First-principles data

DFT (PBEsol) gives As substituting for P in Al3PSb2 (Cm) (1 in 5) a calculated largest gap near EF of 0.794 eV and a calculated energy gap between occupied and unoccupied states of 0.794 eV. DFT (PBEsol) predicts that a neutral In vacancy in delafossite CuInO2 (R-3m) (28-atom cell) has a calculated largest gap near EF of 0.953 eV and a calculated energy gap between occupied and unoccupied states of 0.000 eV. HSE06@PBE predicts that AlBN2 (#115) has a calculated largest gap near EF of 4.438 eV and a calculated energy gap between occupied and unoccupied states of 4.438 eV. DFT (PBEsol) gives potassium niobate (#38) a calculated largest gap near EF of 1.915 eV and a calculated energy gap between occupied and unoccupied states of 1.915 eV. HSE06 hybrid DFT predicts that a freestanding sheet of tungsten disulfide has a calculated largest gap near EF of 2.554 eV and a calculated energy gap between occupied and unoccupied states of 2.554 eV. HSE06@PBE gives Pb at the Al position (Pb_Al) in calcite-type aluminum orthoborate (1/8 substitution) a calculated largest gap near EF of 4.511 eV, a calculated energy gap between occupied and unoccupied states of 1.092 eV, a net spin magnetisation per cell of 0.992 μB and a highest spin magnetic moment among all atomic sites of 0.277 μB. DFT-LDA gives Bi at the Ti position (Bi_Ti) in ordered PbZr0.5Ti0.5O3 (#99) (1/4 substitution) (remark: doubtful: the moment doesn't fit the electron count, so bands are partly filled on this k-mesh) a calculated largest gap near EF of 0.992 eV and a calculated energy gap between occupied and unoccupied states of 0.000 eV. PBE0 gives a neutral P-on-As antisite defect (P_As) (next to 2 Al and 2 In) in In2AlPAs2 (#8) (36-atom simulation cell) a calculated largest gap near EF of 2.098 eV and a calculated energy gap between occupied and unoccupied states of 2.098 eV.